Calculated properties

Compound; Space group; Case; Theory; Remark; Result
bond scission of adsorbed CH3C(C)OH that gives CH2C(C)OH* and H* on rhodium (211); -; -; rev-vdW-DF2; this method missed its lab check; activation barrier relative to the adsorbed reactant 0.36 eV
C2H3N3 binding to [Hg(H2O)6]²⁺ in water (giving [Hg(C2H3N3)(H2O)5]²⁺ + H2O); -; ligand, in any protonation state: 1,2,4-triazole; LC-ωPBE-D3(BJ)/SMD//B3LYP-D4 with no outer waters; "the same calculation in ωB97M-V/SMD missed its lab check; the method's mean absolute error on like measurements is 8.8 log units"; lg K for complex formation at 25 °C 4.5
CH3C(C)CH(ads) → CH3CC(ads) + CH(ads) on Mo3Si(110) with Si termination; -; -; rev-vdW-DF2; this method missed its lab check; activation barrier relative to the adsorbed reactant 1.57 eV
rock salt Al0.67Sc0.33N with Si on 6.25% of the cation sites and compensating vacancies on 2.08% of the cation sites; -; stress-free, one quasi-random Al28Sc16Si3N48 cell; DFT (PBEsol); not checked against measurements; cell parameter a 4.203 Å
sapphire (Al2O3); -; complex formed by a Si substitutional on Al and a Ge substitutional on Al, charge -2, atom: Ge with 3 O at 2.01 Å, 1 Si at 2.21 Å and 1 Al at 2.56 Å, part of the defect; HSE06 ΔSCF on r2SCAN geometries; such values missed their lab check; Ge 2p XPS chemical shift vs. Ge on the Al site (q = +1) -4.52 eV
zinc blende InP; #216; Ir substitutional on In, total magnetic moment 1 μB for q = +1 and 2 μB for q = 0; HISS; "the spin is unsure; such barriers missed their lab check, and real ones can be far lower"; "Marcus barrier for electron capture in charge state +1 0.70 eV; hole capture barrier from Marcus theory (initial charge state 0) 0.34 eV"
oxygen vacancy complexed with 2 H in the vicinity of the interface of amorphous Al2O3 with bixbyite-type In2O3(001); -; distance to interface 1: 7.3 Å, bixbyite In2O3 side; HSE06 hybrid DFT; "one site in one model; the passivant doesn't stay bonded at the defect; this method missed its lab check"; isotropic hyperfine coupling constant A_iso of the 115In nucleus with the most spin density, charge state +3 801.9 MHz
cubic CdTe; #216; γ-line for a rigid shift of 1/2[110] on the (001) plane, d = 1.64 Å between the atomic planes on either side of the cut; r2SCAN meta-GGA; -; slip vector magnitude 4.637 Å
adsorbed CH4 on alpha-quartz SiO2(0001), 9.7 geminal SiOH/nm²; -; molecular adsorbate, areal density 0.70 nm⁻²; r2SCAN+rVV10; -; "Bader charge on the adsorbate (net, positive for electron loss) 0.00 e; ΔE_vac on adsorption -0.05 eV"
amorphous-phase InGaZnO4; -; O atom (neighbours Ga at 1.91 Å (which has 4 O), Ga at 1.92 Å (4 O), Ga at 1.97 Å (5 O), Zn at 2.06 Å (6 O)), defect-free, melt-quenched sample 2, broadened by 1 eV, energy scale aligned to the experimental peak of ZnO; r2SCAN with a full core hole; "such values missed their lab check; a learned potential made the glass"; "O K-edge absorption threshold (taken at a cross-section of 0.25 Mb) 532.95 eV; centre of gravity of the oxygen K-edge X-ray absorption spectrum over 528–548 eV 539.24 eV; O K-edge NEXAFS peak position (1st of 2) 534.8 eV; hν at the 2nd of 2 O K-edge absorption maxima 540.0 eV"
one Ir atom on free-standing monolayer 1H-MoTe2 with one Mo vacancy; -; -; RPBE on r2SCAN+rVV10 geometries; "not checked against measurements; a trap on the path costs more to leave; leaving the opening costs more"; through-plane migration barrier across the sheet from the landing site 0.53 eV
CHCN* dissociation into CH* and CN* on Mo(110); -; -; harmonic transition-state theory on RPBE//rev-vdW-DF2; -; "lg(k_fwd/s⁻¹) at 200 °C 8.9; lg(k_fwd/s⁻¹) at 300 °C 9.7; lg(k_fwd/s⁻¹) at 400 °C 10.3; common logarithm of the rate constant of the back reaction in s⁻¹ per site, at 300 °C and unit coverages 0.7"
vitreous TiO2; -; one He atom, at the migration bottleneck of one glass model, inside a ring with 5 Ti and 5 O members, centred 1.63 Å from the nearest atom before gas insertion, tightest contact 2.17 Å from guest He to host O; r2SCAN+rVV10; "not checked against measurements; a learned potential made the glass; bonds of the glass change"; "overall permeation barrier along the optimal minimum-energy path (MEP) through the glass, referenced to the isolated gas species 0.94 eV; diffusion activation energy E_D (maximum along the most favourable pathway through the glass, measured from the most stable site) 0.92 eV; ZPVE contribution to the permeation energy barrier 0.06 eV"
Ru(0001) (clean surface); -; full inhibitor layer of butanoic acid (bound by nPrCOOH → C4H7O2* + ½ H2), surface cell area 1.57 nm², 6.3 molecules nm⁻²; r2SCAN+rVV10; -; work function φ 3.31 eV
Pca2_1 HfO2 (011) slab in vacuum (4 cation layers); -; bare slab, polar direction along c; PBEsol on r2SCAN+rVV10 geometries; "not checked against measurements; it may have no barrier to the lower form; only metastable"; E_vac(P+ face) − E_vac(P− face) -0.62 eV
surface step CCHCHO* + O* → CCHCO* + OH* on the (111) face of copper; -; -; optB88-vdW//rev-vdW-DF2; the same calculation in rev-vdW-DF2 missed its lab check; activation barrier with respect to the separately adsorbed reactants 1.22 eV